Computed values

Formula, Case, Method, Remark, Distance between the tungsten solute and its closest aluminum neighbor [Å], Distance between the tungsten solute and its closest copper neighbor [Å], Distance between the tungsten solute and its closest nitrogen neighbor [Å], Bader charge of the tungsten solute [e], V_Voronoi of the W solute [Å3]
W substituting for Cu at the coincidence interface of Al-terminated θ-CuAl2(001) with N-terminated WC-type TaN(0001), "most stable site, one solute atom per 1.08 nm², matched at 3:15 surface cells, rotated by 15°, TaN strained by 0.1% and -3.7%", r2SCAN meta-GGA, "an idealized interface, with no sites tried inside the TaN", 2.58, 2.59, 3.40, -2.02, 14.6